VRu3Ir2 in Cmcm was studied in r²SCAN, where its smallest principal plasma frequency equals 3.79 eV, its maximum plasma frequency over all directions equals 4.81 eV, its electron mean free path–resistivity product λρ_0 equals 11.3 10⁻¹⁶ Ω m², its ρλ along the best axis equals 9.8 10⁻¹⁶ Ω m², its ρλ along the worst axis equals 15.4 10⁻¹⁶ Ω m² and its Fermi velocity (RMS average) equals 3.93 10⁵ m/s. Within r²SCAN, Hf4AsN4Te in P-6m2 is found to have a smallest principal plasma frequency of 0.08 eV, a maximum plasma frequency over all directions of 3.34 eV, a plasma frequency along the a axis of 3.34 eV, a b-axis plasma energy ħω_p of 3.34 eV, a plasma frequency ωp along c of 0.08 eV and a Fermi velocity (RMS average) of 5.35 10⁵ m/s.